AlGeH3CO3 (R-3, #148)
functional: r2SCAN+D4
mean atomic volume: 11.2 Å³/atom